Simulation summary

compound; system; method; remark; result
adsorbate-free Ti(0001); etch step NF3(g) → 3 F (each on 3 Ti) + N (on 3 Ti) (NF3 breaking its N-F bond), simulation cell with a 1.19 nm² cross-section parallel to the surface; r2SCAN+rVV10; "not checked against measurements; r2SCAN+rVV10's magnetism here may be an artefact"; "activation energy Ea, referenced to the adsorbed state 0.04 eV; energy of the TS referenced to the separated reactants -0.25 eV; reverse activation barrier, Ea,rev 17.57 eV; overall activation energy, taken as the largest climb from any state to a later one 0.04 eV"
clean Si(001)-2×1, with its top layer of Ge; "reaction P (second layer) + Ge (top layer) → P (top layer) + Ge (second layer) (direct exchange between the top two layers; the two bonded atoms swap places directly, with no adatom or vacancy to help), 2.36 nm² cell"; rev-vdW-DF2//r2SCAN+rVV10; not checked against measurements; "Ea 1.67 eV; barrier for the reverse reaction 1.68 eV"